r²SCAN run on K₄LiCuAsSb [Cm] finished: average volume per atom = 31 Å³/atom